DFT results

Q: What does PET-MAD-S 1.6 (machine-learned potential) give for InAlSe2 (space group C2/c)?
A: The lowest optical phonon frequency at Γ (imaginary shown as negative) is 19.57 1/cm.

Q: What does HISS give for the Pt-In compound Pt3In (space group P63/mmc) (remark: doubtful: it includes the strain energy of another functional's geometry)?
A: The relative energy E_rel (reference: Pm-3m structure) is 66.61 meV per atom.

Task: estimate the MS0 result for WNi3Mg2 (space group P4/mmm).
Answer: volume 13 A^3/atom

Q: What does HSE06+BSE give for thortveitite-type lutetium pyrosilicate (under biaxial strain of -3% in the (100) plane) (remark: doubtful)?
A: The EB of the lowest-lying direct exciton is 1.011 eV, the EX (lowest bright state) is 5.404 eV and the n(589 nm) with excitonic effects is 1.859.
Measurements on Lu2Si2O7 (C2/m) find a refractive index of 1.74 (Ce-doped).